First-principles data

Calculations on Au2CaGeSi in Fmm2, orthorhombic with DFT (LDA) (remark: doubtful: it includes the strain energy of another functional's geometry) yield an excess enthalpy over a mechanical mixture of I4/mmm CaAu2Ge2 and I4/mmm CaAu2Si2 of -3.443 meV atom⁻¹.
Calculations on Ca3Au6Si2Ge4 in Fmm2 with DFT (r2SCAN) (remark: doubtful: it includes the strain energy of another functional's geometry) yield an excess enthalpy over a mechanical mixture of I4/mmm CaAu2Ge2 and I4/mmm CaAu2Si2 of -2.234 meV atom⁻¹.
Calculations on Au6Ca3GeSi5 in Fmm2, orthorhombic with DFT (LDA) (remark: doubtful: it includes the strain energy of another functional's geometry) yield an excess enthalpy over a mechanical mixture of I4/mmm CaAu2Ge2 and I4/mmm CaAu2Si2 of -0.993 meV atom⁻¹.